Calculated properties

According to r2SCAN, BaLaB12 (space group #225) has a formation energy per atom of -0.57 eV/atom.
According to r2SCAN, Zr2CuAs (space group #38) has a formation energy per atom of -0.81 eV/atom.
At the r2SCAN+rVV10 level, Rb2Ba3US6 (space group #12) shows a formation energy per atom of -2.02 eV/atom.
According to r2SCAN+rVV10, C14H20Cl2N4O4 (space group P-1) has a formation energy per atom of -0.22 eV/atom.